DFT results

formula; symmetry; case; experiment; functional; remark; E_vac − E_CBM [eV]
Si2GeN4(010) surface; P2_1/m, #11; 7.4-Å-thick slab; -; DFT-HSE06; -; 4.33
Zr2HfS6; -; antimony replacing hafnium in a sheet, 1/4 substitution; -; DFT-HSE06; -; 6.03
rock-salt SrS; Fm-3m; (001) surface, 17.9 Å film; -; revTPSS; -; 2.02
KAuI4 (potassium tetraiodoaurate); P2_1/c, #14; (001) surface, 20.3-Å-thick slab; -; vdW-DF-cx; -; 4.74
MgC2; P42/mnm; (110) surface, 8.3 Å film; -; DFT-PBEsol; -; 3.83
CuSbS2 (copper antimony disulfide); C2/c, #15; (001) surface, 8.0-Å-thick slab; CuSbS2 (Pnma): electron affinity 3.43 eV (XPS); DFT-r2SCAN; -; 4.39
CuGeSiP3; -; thin (010)-oriented layer, approximately 8 Å thick, indexed in the unit cell of the ordered structure; -; vdW-DF3-opt1; -; 5.27
CrBr2 (chromium(II) bromide); P4_2/mnm, #136; (001) surface, 7.5-Å-thick slab; -; vdW-DF2; -; 5.42
TiRbSe2(001) surface; C2/c, #15; 11.0-Å-thick slab; -; DFT-PBEsol; -; 3.75
PdRbCsSe2(010) surface; Imm2, #44; 19.0-Å-thick slab; -; DFT-HSE06; -; 3.25
Mo2SSe2Te; Cm, #8; two-dimensional structure, 4L; -; HISS; doubtful; 4.02
SnSe3; P21/m; (100) surface, 5.6 Å film; -; DFT-PBEsol; -; 4.28
La5P4As; Immm; (100) surface, 8.5 Å film; -; N12; -; 2.70
In3SbS6(010) surface; P2_1/m, #11; 3.8-Å-thick slab; -; DFT-HSE06; -; 3.91
TlBr; P63/mmc; (11-20) surface, 11.2 Å film; -; TASK; -; 1.52
MgSnAt4; C2/m; sheet, 1 layer; -; r2SCAN+rVV10; -; 3.35
TiSnS3Se; -; neutral S vacancy (site 4 of 6) in a sheet, 36-atom cell; -; DFT-HSE06; doubtful; 5.09
Si4C3Ge; Pmc21; (110) surface, 8.6 Å film; -; DFT-r2SCAN; -; 4.18
KMnVF6; P312; (11-20) surface, 10.9 Å film; -; r2SCAN+rVV10; -; 4.22
BSe (boron monoselenide); P-3m1, #164; two-dimensional structure, layer number N = 1; -; r2SCAN+D4; -; 2.62
SnPb4Se4Te(010) surface; Cm, #8; 4.3-Å-thick slab; -; HSE12s; -; 3.22
SnNaF2Cl(110) surface; P2_1/m, #11; 10.0-Å-thick slab; -; DFT-HSE06; -; 1.84
Zn2Cd3S5(100) surface; C2, #5; 13.4-Å-thick slab; -; DFT-r2SCAN; -; 4.76
In2ScYN4(100) surface; I-4m2, #119; 4.7-Å-thick slab; -; DFT-HSE06; -; 2.49